According to r2SCAN+rVV10, tetragonal KY(C₂O₄)₂·4H₂O (#88) has a magnetic moment per atom of 0.00 μB/atom.
At the r2SCAN+U+rVV10 level, CuGeSiO5 (Pnma) shows a maximum atomic magnetic moment μ_max of 0.74 μB, a saturation magnetization of 0.00 T and an energy change from FM to the most stable non-FM ordering of -2 meV per magnetic atom.
At the HSE06 level, BiScO4 (P4/m) shows a calculated bandgap energy of 2.54 eV.
According to the study of a defect (r2SCAN+rVV10, against HSE06's band edges), a palladium substitutional on silver in monoclinic KCaAgSnO₄ (#14) has a defect formation energy E_f (EF at midgap, most favorable chemical potentials) of 1.83 eV.
According to r2SCAN, CaAl2Te4 (I422) has a cell volume per atom of 32.1 Å3/atom.
At the r2SCAN level, trigonal KCuMgSnS₄ (101̄1) (#144) shows a surface energy per unit area of 0.42 J m-2.
At the HSE06 level, Ca2Zr3O8 (C2/m) shows a formation energy of -3.38 eV per atom.
At the r2SCAN+rVV10 level, La2IrSi3 (Fddd) shows a shear modulus G of 61 GPa and an E of 154 GPa.
According to r2SCAN, hexagonal MnV₂S₃ (#193) has a magnetic moment per atom of 0.00 μB/atom.
According to PBEsol, hexagonal Zr₃Tl₂C₂ (#194) has a magnetic moment per atom of 0.00 μB/atom.
At the r2SCAN+U level, orthorhombic Mo₂O₃ (dimolybdenum trioxide) (#61) shows a formation energy of -1.92 eV per atom.
According to r2SCAN+rVV10, monoclinic GdBi₇In₈S₂₄ (#8) has a cell volume per atom of 24.8 Å3/atom.
According to r2SCAN, tetragonal BaO₂ (barium dioxide) (#136) has a magnetic moment per atom of 0.00 μB/atom.
At the r2SCAN+rVV10 level, a (101)-oriented surface of monoclinic TaS₃ (tantalum trisulphide) (#11) shows a surface energy per unit area of 0.30 J m-2.
According to r2SCAN, tetragonal ZnBeAlPN₄ (102) (#82) has a surface energy per unit area of 2.45 J m-2.
According to r2SCAN, of the electrons alone, at long wavelengths, wolframite indium orthotantalate (#13) has a double refraction of 0.079 and a refractive index (RI) of 2.120.
At the HSE06 level, Zn(NH2)F (I212121) shows a calculated bandgap energy of 5.41 eV.
At the PBEsol level, tetragonal SrPd₄O₅ (#87) shows a formation energy of -0.64 eV per atom.
According to r2SCAN, CaTi2Nb4N10 (Cm) has an E_hull (compound itself excluded from the hull) of 44 meV atom⁻¹ and a cohesive energy of 6.27 eV per atom.
According to r2SCAN, Ta6MoN7 (P-6) has a ρ_calc of 14.23 g/cc, an E_hull (compound itself excluded from the hull) of 38 meV atom⁻¹, a cohesive energy of 7.41 eV per atom and a DOS at EF of 0.14 per eV per atom.
At the r2SCAN+rVV10 level, monoclinic C₄S₆ (#14) shows a shear modulus G of 7 GPa and an E of 18 GPa.
According to HSE06, Bi16TiSi11O47(O2) (P1) has a magnetic moment per atom of 0.00 μB/atom.
According to r2SCAN, cubic SbB₃O₆ (#205) has a magnetic moment per atom of 0.00 μB/atom.
According to r2SCAN, Co24Al5 (I-43m) has a shear modulus G of 56 GPa and an E of 153 GPa.
According to r2SCAN, cubic HgCd₇Te₈ (110) (#216) (remark: on the CdTe side of (110), next to Hg and Te) has a r2SCAN E_act for surface dissociation of H₂ (gas-phase initial state) of 1.42 eV and a H₂ dissociation TS energy (r2SCAN) of 1.42 eV.
According to r2SCAN, tetragonal Fe₉Co₂Cu (#123) has a compression modulus of 180 GPa.
According to HSE06, rhombohedral Zn₃BeS₄ (#160) has a calculated bandgap energy of 3.75 eV.
According to r2SCAN, monoclinic Mg₅InSb₄ (#8) has a ρ_calc of 4.44 g/cc, an E_hull (compound itself excluded from the hull) of 61 meV atom⁻¹, a cohesive energy of 2.51 eV per atom and a DOS at EF of 0.12 per eV per atom.
At the r2SCAN level, TiTa4Si2Sb (I4/mcm) shows a magnetic moment per atom of 0.00 μB/atom.
According to r2SCAN, monoclinic Li₅Ru₄O₁₂ (#10) has a ρ_calc of 4.79 g/cc and a cohesive energy of 4.73 eV per atom.
According to r2SCAN, rhombohedral CaMgS₂ (#166) has an ionisation energy of a hydrogen-like donor of 57.0 meV, an effective Bohr radius of a hydrogenic donor of 9.8 Å and a static dielectric constant for point-charge screening of 12.7.
According to r2SCAN+rVV10, the (0001) surface of Bi2MgO4 (R-3m) has a semi-local DFT ionization potential (IP) of 6.77 eV and a CBM depth below vacuum (semi-local functional) of 5.28 eV.